Computed values

| Formula | Space group | Method | Result |
|---|---|---|---|
| Co1 Pd4 Rh1 | No. 12 | r²SCAN | nearest neighbours (Co–Co) 2.57 Å; nearest neighbours (Co–Pd) 2.60 Å; nearest neighbours (Pd–Pd) 2.65 Å; nearest neighbours (Rh–Pd) 2.72 Å |
| Tl2PuBrCl4 | R-3m | r2SCAN+rVV10 | field gradient Vzz (Tl) 5.12 ×10²¹ V/m²; field gradient's asymmetry (Tl) 0.00; field gradient Vzz (Br) -3.56 ×10²¹ V/m²; field gradient's asymmetry (Br) 0.00; quadrupole coupling size (Br) 26.6 MHz; highest NQR line (Br) 13.3 MHz |